Computed values

r²SCAN predicts that an O atom (bonded to 1 In and 2 Ga; 2.98 Å from the defect) at interstitial H (charge -1; as H on metal; nearest metals In at 1.7 Å, Zn at 2.7 Å, In at 2.7 Å, Zn at 3.9 Å and Ga at 3.9 Å) in underdense amorphous InGaZnO4 of density 5.53 g/cm³ (remark: not checked against measurements; a learned potential made the glass; usually not the lowest form at this charge; includes a lasting rearrangement of the glass; without the cell's charged background, about 0.2 eV higher per unit of positive charge; with the core hole its sign may differ) has an initial-state O 1s binding-energy shift (relative to its element's mean in the defect-free film) of -0.01 eV and an initial-state O 1s binding-energy shift (relative to the same atom without the defect) of -0.28 eV.

r²SCAN predicts that an O atom (bonded to 2 In and 1 Ga; 1.82 Å from the defect) at interstitial H (charge -1; as a hydroxyl; nearest metals In at 2.4 Å, In at 2.5 Å, Ga at 2.6 Å, Zn at 2.7 Å and Zn at 2.8 Å) in amorphous phase of In-Ga-Zn-O with 3:1:2 cation stoichiometry (remark: not checked against measurements; a learned potential made the glass; metals trap two of the electrons, and in HSE06 such forms are almost never as stable as charge +1; without the cell's charged background, about 0.2 eV higher per unit of positive charge; with the core hole its sign may differ) has an initial-state O 1s binding-energy shift (relative to its element's mean in the defect-free film) of 0.09 eV and an initial-state O 1s binding-energy shift (relative to the same atom without the defect) of -0.35 eV.

r²SCAN predicts that an O atom (bonded to 2 Ga and 1 Zn; 3.61 Å from the defect) at interstitial H (charge +1; as a hydroxyl; nearest metals Ga at 2.4 Å, Ga at 2.4 Å, Ga at 2.7 Å, Ga at 2.8 Å and Ga at 3.2 Å) in amorphous phase of In-Ga-Zn-O with 1:2:1 cation stoichiometry (remark: not checked against measurements; a learned potential made the glass; includes a lasting rearrangement of the glass; without the cell's charged background, about 0.2 eV higher per unit of positive charge; with the core hole its sign may differ) has an initial-state O 1s binding-energy shift (relative to its element's mean in the defect-free film) of -0.11 eV and an initial-state O 1s binding-energy shift (relative to the same atom without the defect) of -0.21 eV.

r²SCAN gives an O atom (bonded to 4 In; 2.81 Å from the defect) at interstitial H (charge -1; as H on metal; nearest metals In at 1.8 Å, In at 2.2 Å, Ga at 2.9 Å, In at 3.0 Å and Zn at 3.7 Å) in amorphous phase of In-Ga-Zn-O with 3:1:1 cation stoichiometry (remark: not checked against measurements; a learned potential made the glass; usually not the lowest form at this charge; includes a lasting rearrangement of the glass; without the cell's charged background, about 0.2 eV higher per unit of positive charge; with the core hole its sign may differ) an initial-state O 1s binding-energy shift (relative to its element's mean in the defect-free film) of -0.16 eV and an initial-state O 1s binding-energy shift (relative to the same atom without the defect) of -0.14 eV.